Calculations on Nb at the coincidence interface of Mo(110) with bcc Ta(110) (one solute atom per 0.63 nm², matched at 9:8 surface cells, rotated by 19.5°, Ta strained by 1.1% and 1.1%) with RPBE (remark: the same calculation in r2SCAN missed its lab check; an idealized interface, with no sites tried inside the Ta; an atom of the conductor has entered the other material) yield a Rice-Wang embrittlement energy per solute atom, signed negative for embrittlers and positive for cohesion enhancers, solute ending up on the Ta fracture surface of 1.38 eV.
With ωB97M-V//ωB97X-D3(BJ), we obtain for the gas-phase ion-pair formation e⁻ + SnCl2(OtBu) → SnCl2⁻ + OtBu⁺ (rearranged) + e⁻ (remark: not checked against measurements) a thermodynamic threshold (T = 0 K) of 5.64 eV.
Calculations on an O atom (bonded to 2 Ga and 1 Zn; 2.69 Å from the defect) at an O vacancy (charge +2; the missing O was bonded to 1 Ga and 2 Zn; nearest metals Zn at 2.1 Å, Zn at 3.1 Å, Zn at 3.3 Å, Zn at 3.4 Å and In at 3.4 Å) in amorphous InGaZnO4 of low density (5.24 g/cm³) with DFT-r2SCAN (remark: not checked against measurements; a learned potential made the glass; includes a lasting rearrangement of the glass; without the cell's charged background, about 0.2 eV higher per unit of positive charge; with the core hole its sign may differ) yield an initial-state O 1s binding energy relative to the average for oxygen in the defect-free film of 0.24 eV and an initial-state O 1s core-level binding energy shift relative to the same atom in the defect-free structure of 0.18 eV.
With DFT-HSE06, we obtain for the Cl dopant at the O site of amorphous Ga-Zn-O with cation ratio Ga:Zn = 5:1 (O site, pre-defect bonds to Ga of 1.83/1.84/1.92 Å, EF = EC, vs. ½Cl2 and ½O2) (remark: a learned potential made the glass; not checked against measurements; one site in one model; the ion has left its site, so it's more like an interstitial near a neutral vacancy) an E_f (q = -1) of 4.26 eV.
Calculations on rock salt ZnO with Cd on 25% of the cation sites (stress-free, one quasi-random Zn36Cd12O48 cell) with DFT-r2SCAN (remark: the same calculation in HSE06 missed its lab check) yield a computed band-gap energy (counting any defect levels) of 0.9 eV.
Calculations on bis(ethylbenzene)molybdenum adsorbed on a full inhibitor layer of pyridine (bound by pyridine → C5H4N* + ½ H2; 4.5 per nm²) on pristine (100) surface of TiN (in-plane cell area 1.78 nm²) with r2SCAN+rVV10 (remark: not checked against measurements; a structure isn't fully relaxed; its electronic state is in doubt) yield a molecular adsorption energy, E(surface + molecule) − E(surface) − E(molecule) of -0.70 eV.
With optB88-vdW//rev-vdW-DF2, we obtain for the reaction Mo(N(CH3)2)4(g) + 4 CH3OH(g) → Mo(s) + 4 HCN(g) + 4 CO(g) + 12 H2(g) + 4 CH3(g) (remark: this method missed its lab check, putting depositions too far uphill) a reaction energy (electronic) of 19.13 eV, a free energy of reaction, ΔGr, at 200 °C and a partial pressure of 1 bar for each gas of 3.18 eV, a free energy of reaction, ΔGr, at 300 °C and a partial pressure of 1 bar for each gas of 0.57 eV and a free energy of reaction, ΔGr, at 400 °C and a partial pressure of 1 bar for each gas of -2.06 eV.
With PBE0-D3(BJ), we obtain for the gas-phase reaction PCl2(NCO) → PCl2 + NCO (remark: not checked against measurements) a BDE_298 of 343.2 kJ/mol and a ΔS(298 K, 1 bar) for the reaction of 157 J/(mol K).
Calculations on the reaction NbF5(g) + 13/2 Si2H6(g) → NbSi2(s) + 5/4 SiF4(g) + 39/4 SiH4(g) with RPBE//rev-vdW-DF2 (remark: this method missed its lab check, putting depositions too far uphill) yield a reaction energy (electronic) of -3.52 eV, a free energy of reaction, ΔGr, at 200 °C and a partial pressure of 1 bar for each gas of -4.89 eV, a free energy of reaction, ΔGr, at 300 °C and a partial pressure of 1 bar for each gas of -5.15 eV and a free energy of reaction, ΔGr, at 400 °C and a partial pressure of 1 bar for each gas of -5.38 eV.
Calculations on thermal ALD of Ni2Si on Ni-terminated δ-Ni2Si(100) (axes b < a < c) from Ni(Me-amd)2, then SiH2Cl2 (doses: 10 Pa for 2 s then 100 Pa for 10 s, with 5 s purges, Me-amd: N,N'-dimethylacetamidinate) with a mean-field microkinetic model on r2SCAN+rVV10//rev-vdW-DF2 (worse than guessing on published processes) (remark: this model missed its lab check; growth from the precursor alone may be false; the precursor already loosens a ligand as it lands; the model has no sink for the precursor's carbon, so any that stays limits growth; some by-products' volatility is assumed; unlimited, CVD-like growth from an endless supply of gas, with solid C favoured) yield a net growth per cycle of nickel at a deposition temperature of 100 °C of 53 atoms/nm² and a net growth per cycle of silicon at a deposition temperature of 100 °C of 30 atoms/nm².
Calculations on an O atom (neighbours Ga at 2.11 Å (which has 5 O), Ga at 2.13 Å (5 O), Ga at 2.24 Å (6 O); H at 0.979 Å; 0.98 Å from the defect) at interstitial H (charge 0; as a hydroxyl; nearest metals Ga at 2.2 Å, Ga at 2.6 Å, Ga at 2.7 Å, Ga at 2.7 Å and Ga at 2.7 Å) in amorphous Ga2O3 with HSE06 on r2SCAN geometries (remark: not checked against measurements; a learned potential made the glass; this form is never the stable one in HSE06) yield a ¹⁷O a_iso of -37.8 MHz, a ¹⁷O HFC tensor principal value of least magnitude of -26.9 MHz, a ¹⁷O hyperfine principal value (intermediate in magnitude) of -27.3 MHz and a principal value of A(¹⁷O) with the largest magnitude of -59.1 MHz.
Calculations on the reaction BCl2* → BCl* + Cl* on Cu(111) with RPBE//rev-vdW-DF2 (remark: not checked against measurements) yield a reaction energy for separately adsorbed reactants and products of -0.38 eV.
With RPBE//rev-vdW-DF2, we obtain for AlH3F(a) → AlH3(a) + F(a) on the Al-terminated (110) face of Al3Ti an activation barrier relative to the adsorbed reactant of 0.28 eV.
With B3LYP-D4/C-PCM, we obtain for the first intermediate in the aqueous cleavage of the Si-O bond of SiH2(OH)-OSiH3 (a cluster model of hydrogen silsesquioxane) by HF with H3O⁺ (3 further explicit waters, etchant at 1 mol/L, its parts already together, associative path; at this point: adduct) a Si–O(leaving group) distance of 1.690 Å, a new Si–F bond length of 1.700 Å and an angle of the new bond relative to the bond to the leaving group of 95 degrees.
Calculations on the gas-phase dissociation HOCl → ClO + H with ωB97M-V//ωB97X-D3(BJ) (remark: not checked against measurements) yield a bond cleavage energy at 0 K of 3.98 eV.
Calculations on AlCl3 adsorbate on monoclinic ZrO2(001) bearing 7.5 bridging F per nm² from fluorination (associative (non-dissociative) adsorption at 0.93 nm⁻²) with ωB97M-V//r2SCAN+rVV10 (remark: not checked against measurements; counts from the monomer, though the vapour can be largely dimers) yield an electronic adsorption energy ΔE_ads, exothermic negative of -2.38 eV.
Calculations on the gas-phase reaction Ge(OMe)4 + HF → GeF(OMe)3 + MeOH with PBE0-D3(BJ) (remark: not checked against measurements) yield a ΔH(298 K) of reaction of -25.4 kJ/mol and a ΔS(298 K, 1 bar) for the reaction of 25 J/(mol K).
Calculations on the point defect Mo_i in elemental silicon (Si) (charge +1, spin 1/2, about C3v symmetry, nucleus: Si with 4 Si at 2.34 to 2.39 Å and 1 Mo at 2.49 Å, 2.49 Å from the atom with the most spin) with PBEsol on HSE06 geometries (remark: sensitive to the k-mesh; rough, as it's sensitive to the k-mesh; the isotropic part lacks core polarization) yield a ²⁹Si isotropic hf coupling (Axx + Ayy + Azz)/3 of 4.69 MHz and an A_dip(²⁹Si) (A∥ = A_iso + 2A_dip) of -1.07 MHz.
With PBE0-D3(BJ), we obtain for the gas-phase reaction TaEt5 → TaHEt4 + C2H4 (remark: not checked against measurements) a ΔH(298 K) of reaction of 114.1 kJ/mol and a ΔS(298 K, 1 bar) for the reaction of 164 J/(mol K).
Calculations on the 11 O atoms (those within 4 Å of the defect) at an O vacancy (charge 0; the missing O was bonded to 3 Ga; nearest metals Ga at 1.6 Å, Ga at 1.7 Å, Ga at 2.4 Å, Ga at 2.8 Å and Zn at 3.1 Å) in a-Ga-Zn-O (cation ratio Ga:Zn = 2:1) with DFT-r2SCAN (remark: not checked against measurements; a learned potential made the glass; includes a lasting rearrangement of the glass) yield a mean O 1s binding energy shift in the initial-state approximation, relative to the same atoms without the defect of -0.15 eV.
With transition-state theory on r2SCAN+rVV10, we obtain for (cyclopentadienyl)tris(dimethylamido)hafnium adsorbed on a full inhibitor layer of C6H6 (bound by C6H6 → C6H5* + ½ H2; 2.7 per nm²), less one molecule per cell, on clean (110) facet of W (1.48 nm² supercell, gas pressure 10 Pa) (remark: not checked against measurements; with estimated vibrations) a base-10 logarithm of the equilibrium fractional coverage of the intact adsorbate at 250 °C, without reactions of 0.0.
Calculations on a C dangling bond (backed by three Si) near the interface of SiO2 on the polar faces of 4H-SiC (model 4) (0.9 Å into the 4H-SiC from interface 2, the C face, (000-1), of 4H-SiC against SiO2) with DFT-HSE06 (remark: one site in one model; one charge is only metastable; this method failed its lab check) yield a vertical transition level for charge +1 to 0 above the VBM of 4H-SiC of 0.07 eV, a Franck-Condon relaxation energy in charge state 0 after the vertical transition from +1 of 0.41 eV and a configuration coordinate displacement ΔQ for the +1/0 transition of 1.0 amu^½ Å.
With transition-state theory on optB88-vdW//r2SCAN+rVV10, we obtain for the reaction O-H* + MoF6 → O-MoF5* + HF at a full inhibitor layer of butylphosphonic acid (bound by BuPO3H2 + OH* → PC4H10O3* + H2O; 5.4 per nm²), less one molecule per cell, on amorphous Al2O3 with 7.2 OH/nm² (1.11 nm² supercell, gas pressure 10 Pa) (remark: not checked against measurements; one patch of a glass that a learned potential made; the reference layer relaxed to a lower form; the slab has a lower form; with estimated vibrations) a lg(k/s⁻¹) for the reaction starting from the adsorbed state, 400 °C of 2.0.
Calculations on the dissociation of adsorbed MoO(OH) into adsorbed MoO and OH on Si-terminated hexagonal MoSi2(10-11) with RPBE//rev-vdW-DF2 (remark: the barrier may be far too high, as the path may not begin at the reactant's lowest pose) yield an activation barrier relative to the adsorbed reactant of 0.96 eV.
Calculations on the ligand redistribution TaF5(g) + BCl3(g) → TaClF4(g) + BCl2F(g) with transition-state theory with Eckart tunneling on ωB97M-V//ωB97X-D3(BJ) (remark: not checked against measurements; overstated, as the saddle lies below the reactants) yield a high-pressure-limit log₁₀(reaction efficiency per collision) at 100 °C of -1.2, a high-pressure-limit log₁₀(reaction efficiency per collision) at 200 °C of -2.0, a high-pressure-limit log₁₀(reaction efficiency per collision) at 300 °C of -2.6 and a high-pressure-limit log₁₀(reaction efficiency per collision) at 400 °C of -3.0.
With rev-vdW-DF2//r2SCAN+rVV10, we obtain for CF3C2H4SH adsorbed on amorphous SiO2 with 4.1 OH/nm² (in-plane cell area 1.45 nm²) (remark: not checked against measurements; one patch of a glass that a learned potential made; the slab has a lower form) a molecular adsorption energy, E(surface + molecule) − E(surface) − E(molecule) of -0.69 eV.
With PBE0-D3(BJ)//ωB97X-D3(BJ), we obtain for the gas-phase ion-pair formation e⁻ + Zr(tBu)Cl3 → ZrCl3⁻ + tBu⁺ + e⁻ (remark: not checked against measurements; a ground state's spin is unsure) a thermodynamic threshold (T = 0 K) of 7.99 eV.
With r2SCAN with semicore states, we obtain for an O atom (bonded to 1 In, 1 Ga and 1 Zn at 1.85 to 2.08 Å) (the lower in coupling of 2 such) in a-InGaZnO (In:Ga:Zn = 3:1:2) (pristine structure from quench run 6) (remark: such values missed their lab check; a learned potential made the glass) a ¹⁷O quadrupolar coupling constant C_Q of 3.97 MHz.
Calculations on a Ga atom (bonded to 4 O; 2.77 Å from the defect) at an O vacancy (charge +2; the missing O was bonded to 1 In, 1 Ga and 2 Zn; nearest metals Zn at 1.9 Å, In at 2.4 Å, Zn at 2.8 Å, Ga at 2.8 Å and Ga at 3.6 Å) in amorphous In-Ga-Zn oxide (In:Ga:Zn = 2:1:1) with LAK on r2SCAN geometries (remark: such values missed their lab check; a learned potential made the glass; includes a lasting rearrangement of the glass) yield a NQCC C_Q for Ga-71 of 18.5 MHz.
Calculations on silver subfluoride (Ag2F) with RPBE + Boltzmann transport with electron-phonon scattering (remark: the same calculation in r2SCAN missed its lab check) yield a phonon-limited electrical resistivity along a at 295 K of 21.4 micro-ohm cm, a ρc(295 K), phonon-limited of 153 micro-ohm cm, a phonon-limited electrical resistivity at 295 K from the direction-averaged conductivity of 30.0 micro-ohm cm and a phonon-limited electron mean free path at 295 K, calculated as ρλ divided by the phonon-limited resistivity of 7.89 nm.
With a collision-limit estimate on r2SCAN-D4//PBE0-D3(BJ), we obtain for the gas-phase reaction Pd(nacnac)2 → Pd(nacnac) + nacnac (nacnac: N,N'-dimethyl-2,4-pentanediiminato) (remark: not checked against measurements) a log10 of the upper-bound first-order rate constant (s⁻¹) in the high-pressure limit at 200 °C of -11.2, a log10 of the upper-bound first-order rate constant (s⁻¹) in the high-pressure limit at 300 °C of -5.2 and a log10 of the upper-bound first-order rate constant (s⁻¹) in the high-pressure limit at 400 °C of -1.0.
Calculations on monoclinic (P21/c) Hf0.5Zr0.5O2 with Ce on 6.25% of the cation sites (clamped to the polar phase's (111) plane at +3% biaxial strain, in its own lowest orientation, one quasi-random Hf15Zr15Ce2O64 cell) with r2SCAN+rVV10 (remark: not checked against measurements) yield an average low-frequency dielectric constant at constant strain of 21.1, a strain-clamped static relative permittivity normal to the film, long axis at about 55° and twofold axis at about 55° to the normal, which lies in the obtuse angle of 21.3, a direction-averaged optical permittivity of 4.99, a lowest principal static κ at fixed strain of 17.6, an intermediate principal value of the clamped static dielectric tensor of 21.9 and a largest eigenvalue of the static dielectric tensor at fixed strain of 23.6.